Calculations on an adatom of Bi on free-standing monolayer 2H-MoTe2 with r2SCAN+rVV10+SOC (remark: such values missed their lab check) yield a (0/-1) CTL above the VBM of 1.31 eV, a (0/-1) CTL below the CBM of -0.27 eV and a (0/-1) transition level referenced to vacuum of -3.64 eV.
Calculations on a Ga atom (neighbours O at 1.83, 1.93, 1.93, 2.00 and 2.09 Å; nearest metal In at 3.06 Å; 4.19 Å from the defect) at interstitial H (charge 0; as H on metal; nearest metals Zn at 1.7 Å, Ga at 1.9 Å, In at 2.9 Å, Ga at 3.1 Å and In at 3.1 Å) in amorphous multicomponent oxide with In, Ga and Zn cations in a mole ratio of 2:2:1 with LAK on r2SCAN geometries (remark: a learned potential made the glass; the structure isn't a minimum in HSE06; this form is never the stable one in HSE06) yield a s-orbital spin population in the atom's PAW sphere of -0.002 electrons, an on-site p spin magnetisation within the PAW radius of -0.001 electrons and a d spin density integrated over the atom's PAW sphere of 0.001 electrons.
With r2SCAN ΔSCF on HSE06 geometries, we obtain for the mean line of the regular Si atoms inside the amorphous SiO2 in a stack of Si(001)–SiO2 interface subjected to a biaxial compression of 1.5% (remark: one small model of the interface; the frozen core made Si's shifts 12% too large in test molecules; includes this model's interface dipole) an E_B − ⟨E_B⟩ for Si 2p (average taken inside the Si layer) of 4.31 eV.
With r2SCAN + transition-state theory with r2SCAN vibrations, we obtain for a single La adatom on the Si-terminated surface of the ThSi2-type LaSi2(101) slab (ideal cut) (remark: this method missed its lab check on pure metals' adatoms; its lowest form is Si vacancy plus Si adatom plus La adatom; a lower path may exist; a lower form of the defect may exist; another, rearranged cut of this plane is lower; this ideal face wouldn't be stable in equilibrium) a log10 of the surface-defect hopping diffusivity in cm²/s at 300 °C, parallel to [010] of -18.7.
Calculations on a Ga atom (bonded to 4 O; 3.34 Å from the defect) at an O vacancy holding two H (charge +2; as one H on metal and a hydroxyl; the missing O was bonded to 4 In; nearest metals In at 2.1 Å, In at 2.3 Å, In at 2.6 Å, In at 2.6 Å and In at 3.3 Å) in amorphous multicomponent oxide with In, Ga and Zn cations in a mole ratio of 4:2:3 with LAK on r2SCAN geometries (remark: such values missed their lab check; a learned potential made the glass) yield a C_Q (e²qQ/h) of ⁷¹Ga of 20.3 MHz.
Calculations on La on Si's site in 3C-SiC in F-43m (neutral, 1 unpaired electron, 1e20 defects/cm³) with HSE06 (partly with r2SCAN force constants) + T-matrix and Boltzmann transport (remark: the same calculation in r2SCAN missed its lab check; leaves out scattering by the defect's spin or reorientation; may not be converged in the phonon mesh; from a small supercell, whose images affect the defect strongly) yield a 200 K lattice thermal conductivity of 182 W/(m·K), a 400 K lattice thermal conductivity of 136 W/(m·K) and a 600 K lattice thermal conductivity of 106 W/(m·K).
With ωB97X-D3(BJ), we obtain for the reactant complex of the gas-phase abstraction Rh(Me-amd)(CO)2 + OH → Rh(CH3NC(CH3)NCH2)(CO)2 + H2O (doublet; Me-amd: N,N'-dimethylacetamidinate) an entropy minus the summed entropies of the isolated reactants, all at 1 bar and 298 K of -150.7 J/(mol K), a r_Rh–O (extra reactant–reactant bond) of 2.13 Å, an order of the additional rhodium-oxygen bond between the two reacting species from Mayer analysis of 0.82, a Hirshfeld charge of the first reactant fragment of 0.34 e and a net unpaired spin population on the atoms from the first reactant of 0.73.
Calculations on CH3 adsorbed on the clean C54 TiSi2(001) surface (coverage 0.64 per nm², intact) with rev-vdW-DF2 (remark: not checked against measurements; the thin slab distorts; the surface is metastable, as it has a lower form) yield an adsorption energy E_ads (negative = exothermic) of -2.31 eV.